Calculations on C13H6HgN4OS2 (C2/c) with r²SCAN+rVV10 yield a field gradient Vzz (O) of -17.9 ×10²¹ V/m², a field gradient's asymmetry (O) of 0.40, a quadrupole coupling size (O) of 11.1 MHz, a highest NQR line (O) of 3.22 MHz, a field gradient Vzz (S) of 19.5 ×10²¹ V/m² and a field gradient's asymmetry (S) of 0.98.
Calculations on Rh4Sn3Te (Pm) with r2SCAN yield a field gradient Vzz (Te) of -8.95 ×10²¹ V/m² and a field gradient's asymmetry (Te) of 0.60.
Calculations on LiHf2Al9 (P4/mmm) with r2SCAN yield a field gradient Vzz (Li) of 0.07 ×10²¹ V/m², a field gradient's asymmetry (Li) of 0.00, a quadrupole coupling size (Li) of 0.069 MHz, a highest NQR line (Li) of 0.035 MHz, a field gradient Vzz (Hf) of -2.78 ×10²¹ V/m² and a field gradient's asymmetry (Hf) of 0.00.
Calculations on Na2HgIn2Cl6 (C2/m) with r²SCAN+rVV10 yield a field gradient Vzz (Na) of -0.61 ×10²¹ V/m², a field gradient's asymmetry (Na) of 0.58, a quadrupole coupling size (Na) of 1.52 MHz, a highest NQR line (Na) of 0.803 MHz, a field gradient Vzz (In) of -16.6 ×10²¹ V/m² and a field gradient's asymmetry (In) of 0.05.
With r2SCAN, we obtain for Mg2Ag3 (I4/mmm) a field gradient Vzz (Mg) of 0.17 ×10²¹ V/m², a field gradient's asymmetry (Mg) of 0.00, a quadrupole coupling size (Mg) of 0.827 MHz and a highest NQR line (Mg) of 0.248 MHz.
Calculations on GdO(OH) (P21/m) with r2SCAN yield a field gradient Vzz (Gd) of -3.60 ×10²¹ V/m², a field gradient's asymmetry (Gd) of 0.11, a quadrupole coupling size (Gd) of 111 MHz, a highest NQR line (Gd) of 55.4 MHz, a field gradient Vzz (H) of 4.53 ×10²¹ V/m² and a field gradient's asymmetry (H) of 0.00.
With r2SCAN, we obtain for RaLaAlO4 (P212121) a field gradient Vzz (Al) of -1.43 ×10²¹ V/m², a field gradient's asymmetry (Al) of 0.97, a quadrupole coupling size (Al) of 5.07 MHz and a highest NQR line (Al) of 1.35 MHz.
Calculations on Y4SbAs2P (P2/m) with r²SCAN+rVV10 yield a field gradient Vzz (Sb) of -1.08 ×10²¹ V/m², a field gradient's asymmetry (Sb) of 0.85, a quadrupole coupling size (Sb) of 14.2 MHz, a highest NQR line (Sb) of 3.85 MHz, a field gradient Vzz (P) of 0.30 ×10²¹ V/m² and a field gradient's asymmetry (P) of 0.81.
Calculations on perovskite YTiO3 with r²SCAN+U yield a field gradient Vzz (Y) of -7.34 ×10²¹ V/m², a field gradient's asymmetry (Y) of 0.50, a field gradient Vzz (Ti) of 6.86 ×10²¹ V/m², a field gradient's asymmetry (Ti) of 0.66, a quadrupole coupling size (Ti) of 41.0 MHz and a highest NQR line (Ti) of 8.38 MHz.
With r2SCAN, we obtain for RaCaGe (P4/nmm) a field gradient Vzz (Ra) of 7.51 ×10²¹ V/m², a field gradient's asymmetry (Ra) of 0.00, a field gradient Vzz (Ca) of 0.91 ×10²¹ V/m², a field gradient's asymmetry (Ca) of 0.00, a quadrupole coupling size (Ca) of 0.899 MHz and a highest NQR line (Ca) of 0.193 MHz.
Calculations on MgIrGe (P-62m) with r2SCAN yield a field gradient Vzz (Mg) of 0.87 ×10²¹ V/m², a field gradient's asymmetry (Mg) of 0.81, a quadrupole coupling size (Mg) of 4.18 MHz and a highest NQR line (Mg) of 1.14 MHz.
Calculations on SbAs2 (C2/m) with r²SCAN+rVV10 yield a field gradient Vzz (Sb) of -13.2 ×10²¹ V/m², a field gradient's asymmetry (Sb) of 0.70, a quadrupole coupling size (Sb) of 173 MHz and a highest NQR line (Sb) of 48.1 MHz.
Calculations on MnPd5Sn (P4/mmm) with r2SCAN yield a field gradient Vzz (Mn) of -0.39 ×10²¹ V/m², a field gradient's asymmetry (Mn) of 0.00, a quadrupole coupling size (Mn) of 3.13 MHz, a highest NQR line (Mn) of 0.938 MHz, a field gradient Vzz (Sn) of -8.20 ×10²¹ V/m² and a field gradient's asymmetry (Sn) of 0.00.
Calculations on KTaOBr4 (C2) with r²SCAN+rVV10 yield a field gradient Vzz (K) of 0.77 ×10²¹ V/m², a field gradient's asymmetry (K) of 0.53, a quadrupole coupling size (K) of 1.13 MHz, a highest NQR line (K) of 0.589 MHz, a field gradient Vzz (Ta) of -58.1 ×10²¹ V/m² and a field gradient's asymmetry (Ta) of 0.07.
With r2SCAN, we obtain for TiPd8Zn2 (C2/m) a field gradient Vzz (Ti) of 0.69 ×10²¹ V/m², a field gradient's asymmetry (Ti) of 0.59, a quadrupole coupling size (Ti) of 4.11 MHz, a highest NQR line (Ti) of 0.849 MHz, a field gradient Vzz (Zn) of -1.90 ×10²¹ V/m² and a field gradient's asymmetry (Zn) of 0.36.
With r2SCAN, we obtain for NaLaCu2P2 (P-3m1) a field gradient Vzz (Na) of -0.35 ×10²¹ V/m², a field gradient's asymmetry (Na) of 0.00, a quadrupole coupling size (Na) of 0.873 MHz, a highest NQR line (Na) of 0.437 MHz, a field gradient Vzz (La) of -0.85 ×10²¹ V/m² and a field gradient's asymmetry (La) of 0.00.